We ran GGA-PBEsol on HgMg3S3Se in No. 160 (remark: doubtful) and found that its static k value is 9.4.

When copper gallium aluminum oxide (Cu2GaAlO4) in No. 187 is calculated with GGA-PBEsol, the static k value is 10.1.

We ran r²SCAN on CuInSiSe4 in No. 82 and found that its static k value is 10.2.

When calcium cadmium zinc sulfide (CaCdZn2S4) in No. 38 (+1.5% strain along [100], no Poisson relaxation) is calculated with GGA-PBEsol, the static k value is 9.2.

We ran r²SCAN on rubidium scandium oxide (RbScO2) in No. 194 and found that its static k value is 16.7.

We ran r²SCAN on RbLiGeF6 in P312 (on the lattice of CsLiGeF6) and found that its static k value is 6.1.

We ran r²SCAN on cadmium magnesium oxide (CdMg4O5) in No. 119 (+2.25% shear, axes [001] and [100]) and found that its static k value is 6.6.

We ran r²SCAN on LiZn2ScSe4 in I-42m and found that its static k value is 8.9.

When RbKNaTiOF5 in No. 44 is calculated with r2SCAN+D3(BJ), the static k value is 7.3.

We ran r²SCAN on Ag2Al2SSe3 in No. 5 and found that its static k value is 8.4.

We ran GGA-PBEsol on Cs2K2ZnP2 in R-3m (+1.5% biaxial strain in the (11-20) plane) (remark: doubtful) and found that its static k value is 9.8.

When SrCa4CdSe6 in C2/m (-3.6% biaxial strain in the (010) plane) is calculated with GGA-PBEsol, the static k value is 16.6.

We ran r²SCAN on cesium gold zinc telluride (CsAuZnTe2) in No. 67 and found that its static k value is 10.8.

When CsSiS3 in No. 2 (uniaxial [100] strain of +1.5%) is calculated with r²SCAN, the static k value is 8.1.

We ran r²SCAN on magnesium yttrium oxide (MgY2O4) in No. 227 and found that its static k value is 12.6.

When In2Al3As3P2 in No. 44 is calculated with GGA-PBEsol (remark: doubtful), the static k value is 12.8.

We ran r²SCAN on SrZnB2O5 in No. 5 and found that its static k value is 7.9.

When BaMgB2O5 in No. 5 is calculated with r2SCAN+D3(BJ), the static k value is 7.5.

When MgCdPbZnSe4 in No. 82 (uniaxial [110] strain of -1%) is calculated with GGA-PBEsol, the static k value is 11.1.

When aluminum indium oxide (AlInO2) in No. 107 (uniaxial [110] strain of +2%) is calculated with GGA-PBEsol, the static k value is 10.3.

When Ca3Nb2O8 in C2/m is calculated with r2SCAN+D3(BJ)-ATM, the static k value is 17.8. Experimentally, Ca3Nb2O8 (phase not stated) has a static permittivity of 41 (ceramic, at 8.6 GHz).

We ran r²SCAN on CdZn2Te3 in Cc and found that its static k value is 10.7.

When Al3Ga5Si4O20 in No. 1 is calculated with GGA-PBEsol (remark: doubtful: the cell isn't fully relaxed), the static k value is 8.4.

When MgLuNO in Pmma is calculated with r2SCAN+D4, the static k value is 48.8.